First-principles data

Compound	Space group	Case	Functional	Remark	Vertical emission energy for radiative capture of an electron by the defect in charge state 0 [eV]
monoclinic hafnium oxide	P2_1/c, No. 14	Hf-site Co (Co(Hf)), net spin 5 μB at charge 0 and 4 μB at charge -1	DD-r²SCAN	the same atoms are lower as another defect; such values missed their lab check	3.86